Calculated properties

According to DFT (LDA), a bilayer of GaSe-type GaInSe2 (Se-In-Ga-Se from the bottom) on SnSe2 sliding from AbC AccA to AbC BaaB stacking (sites lettered from the bottom, anions in capitals, strained to a common lattice) (remark: not checked against measurements) has a lattice constant a of 3.797 Å, a change in electrostatic potential difference across the slab (vacuum above minus vacuum below) of -89.8 mV, a switchable 2D sheet polarization (half the size of the change in dipole per area normal to the plane) of 0.397 pC/m, an energy barrier to sliding out of AbC AccA stacking of 26.68 meV per unit cell, an area-normalised sliding barrier out of AbC AccA stacking of 2.137 meV/Å^2 and an energy barrier to sliding out of AbC BaaB stacking of 10.40 meV per unit cell. At the optB86b-vdW level, a MoSSe homobilayer with atomic sequence Se-Mo-S-S-Mo-Se from the bottom, on the sliding pathway from AbA BcB to AbA CaC (ε_biaxial = -2%, registry given bottom first, anions in caps) (remark: not checked against measurements) shows a unit-cell parameter frozen at the single-layer value for the imposed strain of 3.161 Å, a change in electrostatic potential difference across the slab (vacuum above minus vacuum below) of 132.3 mV, a switchable 2D sheet polarization (half the size of the change in dipole per area normal to the plane) of 0.586 pC/m, a 2D stiffness coefficient C11 of a single layer of 147.8 N/m and a 2D stiffness coefficient C12 of a single layer of 31.8 N/m. At the DFT (LDA) level, an antiparallel (AP) bilayer with MgCl2 above PtS2 in the sliding transition from initial AbC AcB to final AbC BaC stacking (sites labeled bottom to top, uppercase for anions and lowercase for cations, strained to the same lattice parameter) (remark: not checked against measurements) shows a lattice constant a of 3.532 Å, a change in electrostatic potential difference across the slab (vacuum above minus vacuum below) of -77.2 mV, a switchable 2D sheet polarization (half the size of the change in dipole per area normal to the plane) of 0.342 pC/m, a ΔE_slide out of the AbC AcB stacking configuration of 12.69 meV per unit cell, a sliding barrier per area out of AbC AcB stacking of 1.175 meV/Å^2 and a ΔE_slide out of the AbC BaC stacking configuration of 11.14 meV per unit cell. According to rev-vdW-DF2, a bilayer of GaSe-type GaInS2 (S-Ga-In-S from the bottom) on SnS2 sliding from AbC AbbA to AbC BccB stacking (sites labeled bottom to top, uppercase for anions and lowercase for cations, strained to the same lattice parameter) (remark: not checked against measurements) has a lattice constant a of 3.705 Å, a change in electrostatic potential difference across the slab (vacuum above minus vacuum below) of 7.9 mV, a switchable 2D sheet polarization (half the size of the change in dipole per area normal to the plane) of 0.035 pC/m and a peak interlayer shear stress (out of AbC AbbA stacking) of 380 MPa.